First-principles data

At the r2SCAN on HSE06 geometries level, substitutional tungsten on the gallium site in β-gallium oxide (space group C2/m, monoclinic) (charge 0, spin 3/2, on the Ga site with 6 O at a mean 2.00 Å, about Cs symmetry, nucleus: Ga with 4 O at 1.83 to 1.87 Å, 3.33 Å from the atom with the most spin) shows a ⁶⁹Ga quadrupolar coupling constant C$_Q$ of 18.5 MHz and a Voronoi atomic spin population ρ of 0.006 electrons.
According to PBEsol on HSE06 geometries, substitutional boron on the gallium site paired with substitutional calcium on the gallium site in wurtzite gallium nitride (space group P6$_3$mc, hexagonal) (charge 0, spin 1/2, about Cs symmetry, nucleus: Ga with 4 N at 1.95 Å, 3.46 Å from the atom with the most spin) has a ⁶⁹Ga quadrupolar coupling constant C$_Q$ of 1.55 MHz and a Voronoi atomic spin population ρ of -0.002 electrons.
At the HSE06 level, Ga on Hf's site next to N on O's site in HfZrO4 (space group Pc) (polar orthorhombic phase, Hf and Zr in alternate (001) planes, charge +3, spin 1/2, on the O site with 1 Hf and 2 Zr at a mean 2.11 Å, about C1 symmetry, nucleus: Ga with 4 O at 1.84 to 1.97 Å and 1 N at 1.93 Å, part of the defect, 1.93 Å from the atom with the most spin) shows a ⁶⁹Ga quadrupolar coupling constant C$_Q$ of -33.1 MHz, an electric field gradient asymmetry parameter of 0.64, a Voronoi atomic spin population ρ of 0.023 electrons, a s-projected spin magnetization within the atom's PAW sphere of 0.008 electrons, a local p-channel spin population (PAW-sphere projection) of 0.016 electrons and a d-orbital spin population in the atom's PAW sphere of 0.008 electrons.